{"formula": "ordered AgIn0.5Ga0.5O2", "sg": "#164", "xc": "MACE-MPA-0+D3(BJ) (machine-learned potential)", "bulk modulus [GPa]": 120}
{"formula": "BiHg2Ba4AsSb2", "sg": "#6", "xc": "PET-OMAD-S (machine-learned potential)", "bulk modulus [GPa]": 29}
{"formula": "Mo3Ta4", "sg": "#139", "xc": "EAM (force field)", "bulk modulus [GPa]": 213}
{"formula": "ordered Hg0.4Zn0.6S0.2Se0.8", "sg": "#160", "xc": "PET-OMAD-S (machine-learned potential)", "bulk modulus [GPa]": 58}
{"formula": "Cu2PtTi", "sg": "#139", "xc": "DFT (PBEsol)", "bulk modulus [GPa]": 196}
{"formula": "Li2TiF6", "sg": "P-31m", "xc": "DFT (PBEsol)", "bulk modulus [GPa]": 61}
{"formula": "Rb2ZnGeS4", "sg": "I-42m", "xc": "DFT (PBEsol)", "bulk modulus [GPa]": 28}
{"formula": "SnZrS4", "sg": "#10", "xc": "rVV10", "bulk modulus [GPa]": 37}
{"formula": "Zn2AgAu2Ca", "sg": "#164", "xc": "MACE-MPA-0 (machine-learned potential)", "bulk modulus [GPa]": 57}
{"formula": "half-Heusler BiMgLi", "xc": "PET-OMAD-S (machine-learned potential)", "bulk modulus [GPa]": 31}
{"formula": "SnCr2", "sg": "#139", "xc": "DFT (PBEsol)", "bulk modulus [GPa]": 192}
{"formula": "CoIrSb2Te2", "sg": "P21", "xc": "SevenNet-0 (machine-learned potential)", "bulk modulus [GPa]": 110}
{"formula": "MnFeAgAl3", "sg": "I4/mmm", "xc": "PET-OMat-S (machine-learned potential)", "bulk modulus [GPa]": 116}
{"formula": "RhAlF6", "sg": "R-3", "xc": "PET-OMat-S (machine-learned potential)", "bulk modulus [GPa]": 46}
{"formula": "SrBi2HfO6", "sg": "R3", "xc": "DFT (PBEsol)", "bulk modulus [GPa]": 91}
{"formula": "PtAlPb", "sg": "F-43m", "xc": "DFT (PBEsol)", "bulk modulus [GPa]": 106}
{"formula": "NbGaBa2O6", "sg": "#225", "xc": "PET-MAD-S 1.6 (machine-learned potential)", "bulk modulus [GPa]": 160}
{"formula": "ZnIr3", "sg": "#139", "xc": "DFT (PBEsol)", "bulk modulus [GPa]": 309}
{"formula": "InGa3Al4Sb8", "sg": "R3m", "xc": "DFT (PBEsol)", "bulk modulus [GPa]": 51}
{"formula": "MgV4GaC2", "sg": "P-6m2", "xc": "DFT (PBEsol)", "bulk modulus [GPa]": 151}
{"formula": "ordered KTa0.5Nb0.5O3", "sg": "#160", "xc": "DFT (PBEsol)", "bulk modulus [GPa]": 158}
{"formula": "Mo2WTaAs4", "sg": "#25", "xc": "DFT (PBEsol)", "bulk modulus [GPa]": 201}
{"formula": "NiIrGe", "sg": "#129", "xc": "DFT (PBEsol)", "bulk modulus [GPa]": 236}
{"formula": "ordered Hf0.25Ti0.5Zr0.25O2", "sg": "#44", "xc": "DFT (PBEsol)", "bulk modulus [GPa]": 218}
{"formula": "KNaIn2IBr3", "sg": "Pm", "xc": "PET-OMAD-S (machine-learned potential)", "bulk modulus [GPa]": 17}
{"formula": "V4WFe", "sg": "Cmmm", "xc": "PET-OMat-S (machine-learned potential)", "bulk modulus [GPa]": 207}
{"formula": "B2 RuTi", "xc": "PET-OMAD-S (machine-learned potential)", "bulk modulus [GPa]": 206}
{"formula": "La4Se3SF4", "sg": "#42", "xc": "DFT (PBEsol)", "bulk modulus [GPa]": 90}
{"formula": "Sn7Se4Te3", "sg": "#160", "xc": "MACE-MPA-0 (machine-learned potential)", "bulk modulus [GPa]": 42}
{"formula": "Al3Cu2NiY3", "sg": "#189", "xc": "DFT (PBEsol)", "bulk modulus [GPa]": 93}
{"formula": "Pb2CaF6", "sg": "#71", "xc": "SevenNet-0 (machine-learned potential)", "bulk modulus [GPa]": 64}
{"formula": "PtCu2Ru3Zr3Sc3", "sg": "#44", "xc": "PET-OMat-S (machine-learned potential)", "bulk modulus [GPa]": 137}